compound  space group  system  method  remark  result
pair of neutral Ca and Rh atoms in vacuum  -  lowest electronic state found, relative to the separate atoms  scalar-relativistic Hartree-Fock  not checked against measurements  two-body interaction energy at 0.25 Å separation 9409.5 eV; two-body interaction energy at 0.3 Å separation 6283.1 eV; two-body interaction energy at 0.35 Å separation 4255.5 eV; two-body interaction energy at 0.4 Å separation 2964.0 eV; two-body interaction energy at 0.45 Å separation 2136.2 eV; two-body interaction energy at 0.5 Å separation 1577.5 eV
amorphous InGaZnO4 with a low mass density of 5.53 g cm⁻³  -  Ga atom (neighbours O at 1.86, 1.94, 2.02 and 2.07 Å; H at 1.61 Å; nearest metal Ga at 2.76 Å; 1.61 Å from the defect) at interstitial H (charge -1; as H on metal; nearest metals Ga at 1.6 Å, Zn at 1.7 Å, Ga at 3.1 Å, Ga at 3.1 Å and Ga at 3.1 Å)  r2SCAN  not checked against measurements; a learned potential made the glass; usually not the lowest form at this charge; without the cell's charged background, about 0.2 eV higher per unit of positive charge; with the core hole its sign may differ  initial-state ΔBE(Ga 1s) vs. the Ga mean in the defect-free film 0.11 eV; Ga 1s binding energy shift in the initial-state approximation, relative to the same atom without the defect 0.24 eV
m-hafnium oxide  -  point defect Sn_{Hf}, charge +1, spin 1/2, about C1 symmetry, nucleus: Hf with 7 O at 2.04 to 2.24 Å, 2.24 Å from the atom with the most spin  HSE06  the isotropic part lacks core polarization  smallest-magnitude principal value of the ¹⁷⁷Hf hyperfine tensor -13.1 MHz; intermediate-magnitude principal value of the ¹⁷⁷Hf hyperfine tensor -13.9 MHz; hafnium-177 hyperfine interaction tensor eigenvalue farthest from zero -15.6 MHz
In2O3(111) (bixbyite, hydroxylated, 3.4 bridging OH/nm²)  -  band of the bend of OH bonded to three In (the lower in wavenumber of 2 such; 3 modes per cell), 1.8 nm² cell  PBEsol  not checked against measurements; rough, from few k-points  in-plane IR intensity per cell (x + y) 490 km/mol
gas-phase reaction e + Ni(NH2) → Ni⁺ + NH2 + 2e  -  -  CCSD(T)//ωB97X-D3(BJ)  not checked against measurements; spin-contaminated  reaction threshold energy from thermochemistry at 0 K 10.47 eV
gaseous Fe(CO)5  -  name: pentacarbonyliron  ωB97M-V//ωB97X-D3(BJ)  not checked against measurements; the double hybrid and the other functionals disagree  vertical IP 8.21 eV; adiabatic electron affinity E_ea 0.58 eV; VDE (anion) 1.77 eV
porous methylated silica glass (SiCOH) containing two CH3 groups per three Si (modeled by Si27C18O45H54)  -  one Kr atom, at one cell's lowest site, centred 3.15 Å from the nearest atom of the undisturbed glass, closest contact Kr to H 3.21 Å  PBE0-D3(BJ) on r2SCAN+rVV10 geometries  not checked against measurements; the glass is a bond-switching model  insertion energy (from the gas phase, negative when bound) -0.26 eV
Ir  Fm-3m  Pt on Ir's site at the top of the slip by 1/6[11-2] on (111)  r2SCAN  -  Bader charge on Pt at the site closest to the fault plane -0.18 e; distance between platinum and its closest atom, for Pt on the site nearest the fault plane 2.704 Å; Bader charge of Pt far from the fault -0.17 e; d_NN(Pt) far from the fault 2.739 Å; relaxation volume far from the fault 1.0 Å^3
H2O2 on Mo(110) precovered with 0.5 ML O in threefold hollow sites, (2×1) cell  -  coverage 0.89 per nm², reacted: split into 2 × OH (on Mo), 1 O-O bond opened  r2SCAN+rVV10  not checked against measurements; other products may be lower  ΔE_ads, reactive, from the gas phase (exothermic < 0) -6.39 eV
trigonal barium disilicide  No. 164  r2SCAN structure  LAK  -  a-axis ρ₀λ figure of merit in the constant-mean-free-path approximation 29.9 ×10⁻¹⁶ Ω m²; resistivity–mean free path product for transport along c, constant-λ approximation 38.9 ×10⁻¹⁶ Ω m²; ρ·λ (constant-MFP model, with ρ taken as 3/Tr σ) 32.4 ×10⁻¹⁶ Ω m²
gas-phase reaction Al(EtCp) → Al(CH3) + cyclo[C(CH2)CHCHCHCH]  -  -  ωB97M(2)//PBE0-D3(BJ)  not checked against measurements  molar reaction enthalpy at 298 K 261.3 kJ/mol
Dy2O3  Ia-3  interstitial N, with the pure elements as reservoirs  HSE06  a lower state may be missing; the guest may have taken a host atom's site; the guest's 4f shell is frozen; not checked against measurements  formation energy at the VBM for charge state -3 14.11 eV
*AlHCl2 → *AlHCl + *Cl on Al3Ta(110) (Al-terminated)  -  -  harmonic transition-state theory on r2SCAN+rVV10//rev-vdW-DF2  the same calculation in rev-vdW-DF2 missed its lab check on barriers  log10(k_f/s⁻¹) at 200 °C 6.5; log10(k_f/s⁻¹) at 300 °C 7.6; log10(k_f/s⁻¹) at 400 °C 8.4; log10 of the backward rate constant in site⁻¹ s⁻¹ at 300 °C and unit coverages 12.7; log10 of the reactive sticking coefficient at 300 °C 0.0
BN  F-43m  interstitial Ru, in the lowest form on its migration path  r2SCAN  not checked against measurements  lowest eigenvalue of the elastic dipole tensor in charge state +2, with the Fermi level at the VBM (positive for lattice expansion) 39.1 eV; middle of the three eigenvalues of the elastic dipole P, charge state q = +2, Fermi level pinned at the VBM, P > 0 for expansion 51.9 eV; maximum eigenvalue of the elastic dipole tensor P_ij for q = +2 and E_F = E_VBM (positive = expansive) 76.8 eV
In-doped rocksalt Al0.83Sc0.17N with 2.08% of the cation sites substituted  -  stress-free, one quasi-random Al39Sc8InN48 cell  LDA  the same calculation in r2SCAN+rVV10 missed its lab check  total energy difference with respect to the wurtzite phase 124.5 meV per formula unit
CH3O/t-WSi2(112), Si-terminated surface  -  1.24 nm² cell  RPBE//rev-vdW-DF2  not checked against measurements; the surface itself rearranges; at best metastable in rev-vdW-DF2; may be far too high, as forms that rebuild the surface were set aside  adsorbate formation energy, averaged over all adsorbates at 12.9/nm², with respect to CH4(g), H2O(g) and H2(g) 1.91 eV
H-passivated Si(100)-2×1 surface (one H per dimer atom) relative to amorphous SiO2 with 4.1 OH groups per nm²  -  initial uptake of SiH4 with no inhibitor, precursor at 10 Pa  transition-state theory on optB88-vdW//r2SCAN+rVV10 (no better than guessing on published processes)  r2SCAN+rVV10 missed its lab check on sticking probabilities; first steps on ideal surfaces, not a film's selectivity; one patch of a glass that a learned potential made; the slab has a lower form; this approach missed its lab check on selectivity  log₁₀[r_uptake(H-terminated Si)/r_uptake(SiO2)] at 400 °C -6.0; log₁₀[r_uptake(H-terminated Si)/r_uptake(SiO2)] at 500 °C -5.0; log₁₀[r_uptake(H-terminated Si)/r_uptake(SiO2)] at 600 °C -4.4
Si (silicon)  -  point defect Co_{Si}, net spin 2 μB at charge -1 and 3 μB at charge -2  HSE06  such barriers missed their lab check, and real ones can be far lower  classical electron-capture energy barrier from the crossing of the configuration-coordinate curves, initial charge -1 0.02 eV; Marcus barrier for electron capture in charge state -1 0.02 eV; Marcus hole-capture barrier, q = -2 1.35 eV
Na adatom on free-standing graphene with a tetravacancy (one C and its three nearest neighbours removed)  -  -  r2SCAN+rVV10  not checked against measurements; leaving the opening costs more  trans-sheet penetration energy barrier measured from the as-landed position 0.73 eV
PtCd  P4/mmm  -  r2SCAN + Boltzmann transport  this method missed its lab check  a-axis phonon-limited resistivity at 295 K 4.46 μΩ cm; phonon-limited electrical resistivity along c at 295 K 2.67 μΩ cm; direction-averaged phonon-limited resistivity at 295 K 3.64 μΩ cm
w-Al0.67Sc0.33N:La with La at 16.7% of cation sites  -  (0001) film at -3% biaxial strain, one quasi-random Al24Sc16La8N48 cell  PBEsol  not checked against measurements  static dielectric constant perpendicular to c at fixed strain 14.71; static dielectric constant along c at fixed strain 17.04
CH3F adsorbed on the Ru(0001)(2×2)-O surface with O in hcp hollows at 1/4 ML  -  coverage 0.99 per nm², intact  r2SCAN+rVV10  -  min. d(F–Ru), adsorbate F to surface Ru 2.33 Å; largest change in C–F bond distance upon adsorption 0.038 Å; largest change in C–H bond distance upon adsorption -0.004 Å
β-Ga2O3 (C2/m) with Sn on 1.67% of the Ga sites (6.3×10²⁰ cm⁻³)  -  periodic array of neutral dopants, site beside 6 O, at the undoped r2SCAN lattice, site symmetry m, no spin-orbit coupling  TASK on r2SCAN geometries  the same calculation in HSE06 missed its lab check  calculated change in the gap between the host-like VBM and CBM on doping -0.073 eV
dissociative electron attachment to gas-phase GeCl2(CO) producing GeCl2⁻ and CO  -  -  ωB97M-V//ωB97X-D3(BJ)  not checked against measurements  reaction threshold energy from thermochemistry at 0 K -1.30 eV
an O vacancy in amorphous Ga-Zn oxide (Ga:Zn = 1:2)  -  156-atom sample no. 2  r2SCAN + transition-state theory  a learned potential made the glass; not checked against measurements; corrected for the glass's own relaxation  effective activation energy of defect diffusion, charge state +2, 100 to 400 °C 1.78 eV; log D_0 (base 10, D_0 in cm²/s) from the Arrhenius relation D = D_0 exp(-E_a/kT), q = +2, 100 to 400 °C -2.2
gaseous TaCl5  -  name: tantalum pentachloride  ωB97M-V//ωB97X-D3(BJ)  not checked against measurements  vertical IP 11.37 eV; adiabatic ionization energy 10.29 eV; VEA 2.46 eV; adiabatic electron affinity E_ea 2.74 eV; VDE (anion) 3.02 eV
magnesium at the coincidence-lattice interface of molybdenum (110) with the titanium-terminated (111) face of TiN  -  one solute atom per 0.98 nm², matched at 14:13 surface cells, rotated by 0.8°, TiN strained by 0.2% and -2.7%  PBEsol  the same calculation in r2SCAN missed its lab check; an idealized interface, with no sites tried inside the TiN  Rice-Wang embrittlement energy per solute atom, signed negative for embrittlers and positive for cohesion enhancers, solute ending up on the Mo fracture surface -1.25 eV
zinc-blende GeSi  No. 216  point defect O_{i}  HSE06  -  shortest O–Si bond length, q = 0 1.61 Å
bare RuAl(110)  -  surface Al atom (bonded to 6 Ru and 4 Al, and to Ru of the adsorbate; level with the adsorbate-free surface's top heavy atom; one of 2 alike) beside reacted (benzene)(1,3-cyclohexadiene)ruthenium (split into C12H13Ru (on Al and Ru) and H (on Ru)), coverage 1.00 per nm²  RPBE ΔSCF on r2SCAN+rVV10 geometries  its lab check passed, but had no case like this; its calibration, in a metal, may not carry over; other products may be lower  Al 2p3/2 core-electron binding energy (CEBE) from E_F on a scale anchored to one measured line 72.00 eV
polar Pca2₁ phase of Hf0.5Zr0.5O2 with 3.12 cat.% Ga and 3.12 cat.% Ta  -  stress-free, one quasi-random Hf15Zr15GaTaO64 cell, lowest unconstrained path found for polarization reversal in 32 formula units  LDA  not checked against measurements  polarization switching barrier 33.8 meV per formula unit
the gas-phase dissociative ionization e⁻ + Fe(CO)3(NMe3) → Fe(CO)2(NMe3) + CO⁺ + 2 e⁻  -  -  r2SCAN-D4//ωB97X-D3(BJ)  not checked against measurements  reaction threshold energy from thermochemistry at 0 K 15.69 eV
w-GaN:B with B at 8.33% of cation sites  -  (0001) film at +1% biaxial strain, one quasi-random Ga44B4N48 cell, uniform polarization reversal through the layered hexagonal structure  r2SCAN  the same calculation in r2SCAN+rVV10 missed its lab check; real films switch at far lower fields  intrinsic coercive field for forward switching, from the steepest slope of the energy path 36.6 MV/cm; intrinsic coercive field for backward switching, from the steepest slope of the energy path 37.0 MV/cm